Computed values

- thermal ALD of Mo on Mo(110) from MoCp(CO)2(NO), then HCHO, doses: 10 Pa for 2 s then 100 Pa for 10 s, with 5 s purges: a mean-field microkinetic model on optB88-vdW//rev-vdW-DF2 (worse than guessing on published processes) (remark: this model missed its lab check; the model has no sink for the precursor's carbon, so any that stays limits growth; saturation is unsure, as dense layers rebuild the surface; no growth of Mo, with solid C favoured; that may be false, as this functional puts deposition too far uphill) net growth per cycle (GPC) of Mo at 100 °C 0.00 atoms/nm², net growth per cycle (GPC) of Mo at 300 °C 0.00 atoms/nm², net growth per cycle (GPC) of Mo at 400 °C 0.00 atoms/nm²
- thermal-mode ALD of Mo3Si, step 1 Mo(C6H6)2, step 2 SiH3N(CH3)2, on the Si-terminated Mo3Si(110) growth surface, doses: 10 Pa for 2 s then 100 Pa for 10 s, with 5 s purges: a mean-field microkinetic model on optB88-vdW//rev-vdW-DF2 (worse than guessing on published processes) (remark: this model missed its lab check; the model has no sink for the precursor's carbon, so any that stays limits growth; no growth of Mo3Si, with solid SiC favoured; that may be false, as this functional puts deposition too far uphill) net growth per cycle (GPC) of Mo at 300 °C 0.00 atoms/nm², net growth per cycle (GPC) of Si at 300 °C 0.00 atoms/nm², net growth per cycle (GPC) of Mo at 400 °C 0.00 atoms/nm², net growth per cycle (GPC) of Si at 400 °C 0.00 atoms/nm²
- thermal ALD of MoSi2 on Si-terminated tetragonal MoSi2(112) from MoI4, then SiHCl3, then H2, doses: 10 Pa for 2 s then 100 Pa for 10 s then 100 Pa for 10 s, with 5 s purges: a mean-field microkinetic model on rev-vdW-DF2 (worse than guessing on published processes) (remark: this model missed its lab check; growth from the precursor alone may be false; unlimited, CVD-like growth from an endless supply of gas, off the film's composition, with solid MoI2 favoured) net growth per cycle (GPC) of Mo at 400 °C 12 atoms/nm², net growth per cycle (GPC) of Si at 400 °C 0.095 atoms/nm²